DFT results

With a mean-field microkinetic model on rev-vdW-DF2 (worse than guessing on published processes), we obtain for Ru deposited on Ru(0001) by thermal ALD with sequential pulses of Ru(C6H6)(tmm) and HCOOH (doses: 10 Pa for 2 s then 100 Pa for 10 s, with 5 s purges, tmm: trimethylenemethane) (remark: this model missed its lab check; the model has no sink for the precursor's carbon, so any that stays limits growth; no growth of Ru, with solid C favoured; that may be false, as this functional puts deposition too far uphill) a net number of Ru atoms deposited per unit area per cycle at 100 °C of 0.00 atoms/nm² and a net number of Ru atoms deposited per unit area per cycle at 200 °C of 0.00 atoms/nm².